Crystal; Symmetry; Case; Method; Result
Zn₂Mo₃O₈; P6₃mc, no. 186; -; r2SCAN+U (on a learned potential's structures, which DFT didn't relax again where its forces were small, with any size correction from that potential's own relaxations); migration barrier for interstitial Cu along the easiest path 0.983 eV
UCoGe; Pnma; (100) surface; r2SCAN meta-GGA; surface energy 1.43 J/m²
cubic Cs₃AlF₆; -; -; r2SCAN+rVV10; "density 4.62 g/cm³; energy above competing phases 11 meV/atom; cohesive energy 4.60 eV/atom"
AgHgAsS₃; Cc, no. 9; -; HSE06 hybrid DFT; net moment 0.00 μB per atom